We ran LAK on r2SCAN geometries on Zn2SnO4 (P4122) with Zr on 3.12% of the Zn sites (7.7×10²⁰ cm⁻³) (periodic array of neutral dopants, site beside 6 O, at the undoped r2SCAN lattice, site symmetry 2, no spin-orbit coupling) (remark: the same calculation in HSE06 missed its lab check; another form is close in energy, and other methods may prefer it) and found that its calculated electron-induced band gap change in the pristine host (jellium model, equal carrier density) is -0.008 eV, its optical band gap widening (undoped host, same electron concentration, jellium background) is 1.353 eV, its m*_opt (undoped host + jellium, same electron concentration) is 0.465 m_e and its Drude plasma frequency of the pristine host with the same electron concentration and a uniform compensating background is 2.14 eV.

When InAlP2 (P-4m2) with 6.25% of the P sites occupied by Se (1.4×10²¹ cm⁻³) (neutral dopants arranged periodically in an ordered alloy, fixed undoped r2SCAN cell, without spin-orbit interaction) is calculated with LAK on r2SCAN geometries (remark: the same calculation in HSE06 missed its lab check), the calculated electron-induced band gap change in the pristine host (jellium model, equal carrier density) is 0.000 eV.